Compound  Theory  Result
O-doped Ru (10-15) GB (model 2, interstitial site 2)  LDA (VASP, on a learned potential's structure)  segregation energy per defect -2.25 eV
Σ = 13 (134) molybdenum grain boundary with O inserted in cavity 3, a second O in place of the loosely packed Mo atom and a monovacancy in place of the tightly packed one  r2SCAN  segregation energy per defect -1.89 eV; grain boundary energy (GBE) 0.3 J/m2; excess volume 1.80 Å